Calculated properties

Calculations on wurtzite GaN containing 33.3 at.% indium relative to total cations ((0001) film, +2% biaxial strain, one Ga32In16N48 SQS) with r2SCAN (remark: not checked against measurements) yield a longitudinal sound velocity v_33^D of 6.90 km/s.
Calculations on wurtzite AlN co-doped with Mg (16.7% of cation sites) and Ti (16.7% of cation sites) (zero stress, one Al32Mg8Ti8N48 special quasirandom structure (SQS)) with LDA yield a longitudinal sound velocity v_33^D of 9.12 km/s.
With LDA, we obtain for wurtzite-type ZnO containing In at 12.5% of cation sites and charge-balancing cation vacancies at 6.25% of cation sites (zero stress, one Zn39In6O48 special quasirandom structure (SQS)) (remark: not checked against measurements; the gap is narrow, which makes responses unsure) a longitudinal sound velocity v_33^D of 5.53 km/s.
With r2SCAN, we obtain for wurtzite AlN co-doped with Mg (16.7% of cation sites) and Hf (16.7% of cation sites) (zero stress, one Al32Mg8Hf8N48 special quasirandom structure (SQS)) a longitudinal sound velocity v_33^D of 7.70 km/s.
With PBEsol, we obtain for wurtzite AlN with Mg on 16.7% of the cation sites and Si on 16.7% of the cation sites ((0001) film at -1% biaxial strain, one quasi-random Al32Mg8Si8N48 cell) (remark: not checked against measurements) a longitudinal sound velocity v_33^D of 10.63 km/s.
Calculations on w-AlN:Sc with Sc at 41.7% of cation sites, located in every other (0001) cation plane (unstrained Al28Sc20N48 supercell) with r2SCAN yield a longitudinal sound velocity v_33^D of 8.71 km/s.
Calculations on w-AlN with 6.25% O on the anion sublattice and 2.08% compensating vacancies on the cation sublattice (unstrained Al47N45O3 supercell) with PBEsol yield a longitudinal sound velocity v_33^D of 10.60 km/s.
Calculations on wurtzite Al0.67Sc0.33N containing 8.33 at.% lanthanum relative to total cations (zero stress, one Al28Sc16La4N48 special quasirandom structure (SQS)) with r2SCAN yield a longitudinal sound velocity v_33^D of 8.16 km/s.
With HSE06, we obtain for wurtzite AlN containing 8.33 at.% chromium relative to total cations (zero stress, one Al44Cr4N48 special quasirandom structure (SQS)) a longitudinal sound velocity v_33^D of 10.35 km/s.
With r2SCAN, we obtain for wurtzite AlN with Y on 8.33% of the cation sites ((0001) film at -3% biaxial strain, one quasi-random Al44Y4N48 cell) (remark: not checked against measurements) a longitudinal sound velocity v_33^D of 10.62 km/s.
With PBEsol, we obtain for wurtzite AlN with Ca on 8.33% of the cation sites and Si on 8.33% of the cation sites (stress-free, one quasi-random Al40Ca4Si4N48 cell) a longitudinal sound velocity v_33^D of 10.16 km/s.
With r2SCAN+rVV10, we obtain for wurtzite Al0.67Sc0.33N co-doped with Mg (8.33% of cation sites) and Ti (8.33% of cation sites) (zero stress, one Al24Sc16Ti4Mg4N48 special quasirandom structure (SQS)) a longitudinal sound velocity v_33^D of 8.07 km/s.
Calculations on Be-substituted wurtzite Al0.67Sc0.33N, 18.8% on cation sites, with 6.25% of N sites vacant to compensate (zero stress, one Al23Sc16Be9N45 special quasirandom structure (SQS)) with PBEsol yield a longitudinal sound velocity v_33^D of 8.06 km/s.
With r2SCAN+rVV10, we obtain for wurtzite Al0.75Sc0.25N with B on 8.33% of the cation sites ((0001) film at +3% biaxial strain, one quasi-random Al32Sc12B4N48 cell) (remark: not checked against measurements) a longitudinal sound velocity v_33^D of 8.90 km/s.
Calculations on wurtzite GaN containing 8.33 at.% gadolinium relative to total cations ((0001) film, -3% biaxial strain, one Ga44Gd4N48 SQS) with PBEsol (remark: not checked against measurements) yield a longitudinal sound velocity v_33^D of 7.51 km/s.
Calculations on wurtzite AlN co-doped with Ca (16.7% of cation sites) and Zr (16.7% of cation sites) ((0001) film, 0% biaxial strain, one Al32Ca8Zr8N48 SQS) with LDA (remark: not checked against measurements) yield a longitudinal sound velocity v_33^D of 8.02 km/s.
Calculations on wurtzite GaN with Ca on 8.33% of the cation sites and Si on 8.33% of the cation sites ((0001) film at +2% biaxial strain, one quasi-random Ga40Ca4Si4N48 cell) with r2SCAN (remark: not checked against measurements) yield a longitudinal sound velocity v_33^D of 7.64 km/s.
With r2SCAN+rVV10, we obtain for wurtzite AlN with Sr on 8.33% of the cation sites and Sn on 8.33% of the cation sites (stress-free, one quasi-random Al40Sr4Sn4N48 cell) a longitudinal sound velocity v_33^D of 9.23 km/s.
Calculations on wurtzite AlN containing 8.33 at.% indium relative to total cations ((0001) film, +3% biaxial strain, one Al44In4N48 SQS) with r2SCAN (remark: not checked against measurements) yield a longitudinal sound velocity v_33^D of 9.66 km/s.
Calculations on wurtzite GaN with Lu on 33.3% of the cation sites ((0001) film at -2% biaxial strain, one quasi-random Ga32Lu16N48 cell) with r2SCAN (remark: not checked against measurements) yield a longitudinal sound velocity v_33^D of 5.93 km/s.
With HSE06, we obtain for wurtzite-type AlN containing Ge at 6.25% of cation sites and charge-balancing cation vacancies at 2.08% of cation sites (zero stress, one Al44Ge3N48 special quasirandom structure (SQS)) a longitudinal sound velocity v_33^D of 10.66 km/s.
With r2SCAN+rVV10, we obtain for wurtzite ZnO containing 33.3 at.% magnesium relative to total cations ((0001) film, -1% biaxial strain, one Zn32Mg16O48 SQS) (remark: not checked against measurements) a longitudinal sound velocity v_33^D of 7.10 km/s.
Calculations on wurtzite GaN co-doped with Zn (8.33% of cation sites) and Si (8.33% of cation sites) ((0001) film, 0% biaxial strain, one Ga40Zn4Si4N48 SQS) with PBEsol (remark: not checked against measurements) yield a longitudinal sound velocity v_33^D of 8.00 km/s.
With PBEsol, we obtain for wurtzite GaN containing 8.33 at.% scandium relative to total cations (zero stress, one Ga44Sc4N48 special quasirandom structure (SQS)) (remark: not checked against measurements) a longitudinal sound velocity v_33^D of 7.66 km/s.